Simulation summary

Calculations on KNa2Au3Sb2 (R-3m) with PBEsol yield an elastic stiffness c44 of 19.54 GPa, a highest Γ-point phonon frequency of the simulation cell of 197.8 1/cm, a VRH Poisson's ratio of 0.275, a longitudinal wave speed c_L in a polycrystal of 2.625 km/s, a polycrystalline shear wave velocity of 1.462 km/s and a Debye characteristic temperature from elastic data of 164.6 K.
With rVV10, we obtain for TiMoRu3Co3 (P4mm) a formation energy from the elements of -0.12 eV atom⁻¹.
With r²SCAN, we obtain for MgZn3Zr4Rh4 (I4mm) (-2.4% uniaxial strain along [001]) a lowest zone-centre optic mode frequency (negative when imaginary) of 50.68 1/cm.
Calculations on vanadium(III) nitride (VN) (P-62m) (in the TiN lattice) with PBEsol yield a lowest zone-centre optic mode frequency (negative when imaginary) of 219.4 1/cm.